ordered Cd0.75Zn0.25Se0.5Te0.5 (space group Amm2, #38) by DFT (r2SCAN) => CBM effective mass 0.10 m0
ZnWS4 (space group C2/c, #15) by TASK (remark: doubtful: the gap is so narrow that the bands may be inverted) => CBM effective mass 0.24 m0
Zn2GaPN4 (space group I-4, #82) by optPBE-vdW => CBM effective mass 0.28 m0
InAl2NP2 (space group I-4m2, #119) by DFT (r2SCAN) => CBM effective mass 0.13 m0
K2InH5 (space group P4/mmm, #123) by N12 => CBM effective mass 0.43 m0
BeZn3S4 (space group P-43m) by hybrid DFT (HSE06) => CBM effective mass 0.24 m0
BeZnSi2As4 (space group I-4, #82) by DFT (PBEsol) (remark: doubtful) => CBM effective mass 0.30 m0
CaPb2WO6 (space group C2/m, #12) by HSEsol => CBM effective mass 0.76 m0